First-principles data

YLiB [#63] by derived from our DFT code (r2SCAN), and from the RPA on the lowest face (on RPBE's orbitals, with r2SCAN's relaxation) -> ratio of shear modulus times atomic spacing to surface energy by the RPA 10.8
CsCl-type LiAg [Pm-3m] by derived from VASP (r2SCAN), and from the RPA on the lowest face (on RPBE's orbitals, with r2SCAN's relaxation) -> ratio of shear modulus times atomic spacing to surface energy by the RPA 4.3
VBe4 [I4/mmm] by derived from our DFT code (r2SCAN), and from the RPA on the lowest face (on RPBE's orbitals, with r2SCAN's relaxation) -> ratio of shear modulus times atomic spacing to surface energy by the RPA 10.5
B20 NiSi [#198] by derived from our DFT code (r2SCAN), and from the RPA on the lowest face (on RPBE's orbitals, with r2SCAN's relaxation) -> ratio of shear modulus times atomic spacing to surface energy by the RPA 10.2
AlB2-type YB2 [#191] by derived from our DFT code (r2SCAN), and from the RPA on the lowest face (on RPBE's orbitals, with r2SCAN's relaxation) -> ratio of shear modulus times atomic spacing to surface energy by the RPA 18.1
Be4Mo [#139] by derived from our DFT code (r2SCAN), and from the RPA on the lowest face (on RPBE's orbitals, with r2SCAN's relaxation) -> ratio of shear modulus times atomic spacing to surface energy by the RPA 12.1
Pt2Ti [#71] by derived from our DFT code (r2SCAN), and from the RPA on the lowest face (on RPBE's orbitals, with r2SCAN's relaxation) -> ratio of shear modulus times atomic spacing to surface energy by the RPA 9.7
IrNiSi [#216] by derived from our DFT code (r2SCAN), and from the RPA on the lowest face (on RPBE's orbitals, with r2SCAN's relaxation) -> ratio of shear modulus times atomic spacing to surface energy by the RPA 9.13
HgSb2 [#164] by derived from our DFT code (r2SCAN), and from the RPA on the lowest face (on RPBE's orbitals, with r2SCAN's relaxation) -> ratio of shear modulus times atomic spacing to surface energy by the RPA 14.3
YB6 [#221] by derived from our DFT code (r2SCAN), and from the RPA on the lowest face (on RPBE's orbitals, with r2SCAN's relaxation) -> ratio of shear modulus times atomic spacing to surface energy by the RPA 11.8
cubic RhSi [#198] by derived from our DFT code (r2SCAN), and from the RPA on the lowest face (on RPBE's orbitals, with r2SCAN's relaxation) -> ratio of shear modulus times atomic spacing to surface energy by the RPA 12.1
CrB-type NiB by derived from our DFT code (r2SCAN), and from the RPA on the lowest face (on RPBE's orbitals, with r2SCAN's relaxation) -> ratio of shear modulus times atomic spacing to surface energy by the RPA 13.3
Zr3ScSb2 [#99] by derived from our DFT code (r2SCAN), and from the RPA on the lowest face (on RPBE's orbitals, with r2SCAN's relaxation) -> ratio of shear modulus times atomic spacing to surface energy by the RPA 9.3
NiSi2 [Fm-3m] by derived from our DFT code (r2SCAN), and from the RPA on the lowest face (on RPBE's orbitals, with r2SCAN's relaxation) -> ratio of shear modulus times atomic spacing to surface energy by the RPA 10.6
CaB6 [#221] by derived from our DFT code (r2SCAN), and from the RPA on the lowest face (on RPBE's orbitals, with r2SCAN's relaxation) -> ratio of shear modulus times atomic spacing to surface energy by the RPA 9.0
SnCd2Pm [#123] by derived from our DFT code (r2SCAN), and from the RPA on the lowest face (on RPBE's orbitals, with r2SCAN's relaxation) -> ratio of shear modulus times atomic spacing to surface energy by the RPA 11.6